With r²SCAN, we obtain for thortveitite-type cadmium pyrovanadate a stabilization energy due to electron self-trapping of 0.26 eV and a self-trapped electron level depth of 0.83 eV. Calculations on anti-La2O3-type Mg3Sb2 with r2SCAN+rVV10 yield a ρ_calc of 4.05 g/cc, a ΔE vs. competing phases of 7 meV per atom and a cohesive energy per atom of 2.69 eV atom⁻¹. When it is measured, the density is 3.99 g/cm³ (hexagonal, 298 K). With GGA-PBEsol, we obtain for the monoclinic Sr3MgZr4(AsO4)8 (2 0 -1) surface in Cm a γ_surf of 0.57 J/m2. Calculations on orthorhombic ZnGaAlO4 in Imma with HSE yield a computed band gap E_g of 5.08 eV. Calculations on cubic Ta2MnOs in Fm-3m with r²SCAN yield a modulus of rigidity (G) of 96 GPa and a modulus of elasticity of 255 GPa. With r2SCANh, we obtain for orthorhombic SrGeSe2 in Pmc21 a computed band gap E_g of 1.30 eV. Calculations on tetragonal Y8Ta8Pt48C in I4mm (non-spin-polarized) with r²SCAN yield a ρ_calc of 18.02 g/cc, a cohesive energy per atom of 6.62 eV atom⁻¹ and a DOS at the Fermi level of 0.351 per eV per atom. Calculations on Sc2ZrN3 in Immm with r2SCAN+rVV10 yield a total magnetic moment per atom of 0.00 μB/atom. With r²SCAN, we obtain for the tetragonal Ho2Cu2Zn (2 1 1) surface in P4/mbm a WF of 3.50 eV. With the study of doping limits (r2SCAN+rVV10, against HSE06's band edges), we obtain for triclinic Tm2Te5O13 in P-1 an n-type pinning energy below the CBM of 1.53 eV and a p-type doping limit above the VBM of 1.49 eV. With r²SCAN, we obtain for the orthorhombic PrPt2Si (0 1 1) surface in Pnma a WF of 2.62 eV. Calculations on a H interstitial defect in tetragonal GaGe2Sb in I-42d with r2SCAN+rVV10, against HSE06's band edges yield an ionisation energy of the defect's deepest level with respect to the closer band edge of 0.16 eV, a donor CTL below the CB minimum of 0.25 eV, a defect acceptor level above the valence band edge of 0.16 eV and a defect formation energy of interstitial hydrogen in the +1 charge state for E_F at the top of the valence band of 1.55 eV. With r²SCAN, we obtain for hexagonal Zr5GaSn3 in P63/mcm an elongation of the Wulff shape of 1.08, a flatness of the minimum-surface-energy crystal shape of 1, a percentage area of the main crystallographic form in the equilibrium habit of 50 %, a weighted surface energy of the Wulff shape of 1.54 J/m2, a formation energy of a 5 nm nanoparticle of -0.461 eV atom⁻¹ and an ECS sphericity of 0.94. Calculations on the orthorhombic MgAg7Zn4 (1 0 0) surface in Cmmm with r²SCAN yield a WF of 4.47 eV. With r²SCAN, we obtain for the hexagonal ScBe5 (11-21) surface in P6/mmm a γ_surf of 2.37 J/m2. With r²SCAN, we obtain for the rhombohedral Nb3Mo3Al2 (10-11) surface in R32 a γ_surf of 2.58 J/m2.